First-principles data

Task: estimate the PBEsol on r²SCAN geometries result for one impact of a neutral 25 eV Xe atom on (100) surface of silicon, initially bare with p(2×2) buckled dimers, after addition of 10.2 chlorine atoms per square nanometer (normal incidence, aim point 0.1 Å from the highest-lying Si, line–atom distances 1.85 Å (Cl, 1.0 Å above top) and 0.10 Å (Si, at top), 0 K slab) (remark: not checked against measurements; one trajectory, not a mean).
Answer: E$_{final}$ − E$_{initial}$ (relaxed slab + outgoing species at rest vs. untouched slab + free projectile) 2.31 eV